| compound | space group | case | theory | result |
|---|---|---|---|---|
| cubic pyrochlore Ca₂Ta₂O₇ | - | Co-for-Ca substitution (CoCa), 1 in 8 | DSH | theoretical gap between filled and empty levels 4.850 eV; net spin moment of the cell 3 μB; largest spin moment on one atom 2.690 μB |
| MoMnIr2 | P4/mmm | neutral N interstitial, 32-atom cell | BEEF-vdW | density of states within about 0.4 eV of the Fermi level 0.686 states/eV per atom; spin polarisation near the Fermi level -7.24 %; largest spin moment on one atom 1.776 μB |
| MgSb₂F₈ | C2/m | 2D form, 1 layer | N12-SX | electron affinity 1.10 eV |
| Ba₃LaTi₄O₁₂ | P4/mmm | neutral vacancy on the Ba sublattice (VBa) (site 1 of 3), 40-atom cell, from the pure elements | MACE-MPA-0 (machine-learned potential) | formation energy 3.66 eV |